First-principles data

r2SCAN run on rhombohedral Ti₂B [R-3m] finished: calculated VBM–CBM gap = 0.00 eV